{"compound": "Rb2Au2SeS", "space_group": "Amm2", "method": "DFT-PBEsol", "volume [Å³/atom]": 31}
{"compound": "La₄Y₂SnSiC₂", "space_group": "I4/mmm", "method": "PET-MAD-S 1.6 (machine-learned potential)", "shear modulus (Hill average) [GPa]": 45.92, "Young's modulus (Hill average) [GPa]": 113.6, "highest zone-centre vibration of the computed cell [cm⁻¹]": 455.0, "Poisson's ratio (Hill average)": 0.237, "longitudinal speed of sound in a polycrystal [km/s]": 4.791, "transverse speed of sound in a polycrystal [km/s]": 2.812}
{"compound": "TaNb2W3", "space_group": "Amm2", "method": "DFT-PBEsol", "theoretical band gap [eV]": 0.0}
{"compound": "TiRuAl₅ intermetallic", "space_group": "P4/mmm", "method": "SCAN", "energy of formation [eV/atom]": -0.5}
{"compound": "BaAgGe (barium silver germanide)", "space_group": "P6̄m2", "method": "DFT-HSE06", "theoretical band gap [eV]": 0.0}
{"compound": "Nb₃WMo₄ intermetallic", "space_group": "P4/mmm", "method": "r²SCAN+SOC", "volume [Å³/atom]": 16}
{"compound": "In₄N₂PAs", "space_group": "P3m1", "method": "PET-OMat-S (machine-learned potential)", "volume [Å³/atom]": 22}
{"compound": "RuGa₂Al₆ intermetallic", "space_group": "P6̄2m", "method": "optB86b-vdW", "volume [Å³/atom]": 16}
{"compound": "Ba₂MnH₇ (barium manganese hydride)", "space_group": "Cm", "method": "DFT-PBEsol", "energy of formation [eV/atom]": -0.4}
{"compound": "AuCoS2", "space_group": "R-3m", "method": "DFT-HSE06", "theoretical smallest direct gap [eV]": 2.668, "hole mass (harmonic mean over directions) [m_e]": 0.520}
{"compound": "Pb₄SiGe₃", "space_group": "P3m1", "method": "TM", "density of states within about 0.2 eV of the Fermi level [states/eV per atom]": 0.186}
{"compound": "SnGe₄Se₄Te", "space_group": "R3m", "system": "-1.5% biaxial strain in the (0001) plane", "method": "DFT-PBEsol", "remark": "doubtful: it relaxed to a cell whose proportions differ from the given one's by over 8%", "lowest optical phonon at the zone centre (negative if imaginary) [cm⁻¹]": 44.17}
{"compound": "SrPdO3", "space_group": "C2/m", "method": "MACE-MPA-0 (machine-learned potential)", "energy of formation [eV/atom]": -1.5}
{"compound": "InBiTe₂ (indium bismuth telluride)", "space_group": "R3̄m", "method": "HSE12", "remark": "without LO-TO splitting", "top optical phonon [cm-1]": 109}
{"compound": "Na₄Be₄AsP₃", "space_group": "I4mm", "method": "r²SCAN+D3(BJ)-ATM", "theoretical band gap [eV]": 1.9}
{"compound": "Co₃InN (cobalt indium nitride)", "space_group": "Pm3̄m", "system": "on the lattice of Co3PdN", "method": "BEEF-vdW", "density of states within about 0.2 eV of the Fermi level [states/eV per atom]": 0.575, "spin polarisation near the Fermi level [%]": -38.38, "largest spin moment on one atom [μB]": 0.940}